Calculated properties

1. Mg1 Sb1 Sr1 (I4/mmm), under 4 GPa pressure: SOGGA wavenumber of the lowest-lying optical phonon at the Brillouin zone centre (negative if imaginary) 69.44 cm^-1
2. Al1 As3 Ga2 (P63mc): B3PW91 calculated minimum direct band gap 1.961 eV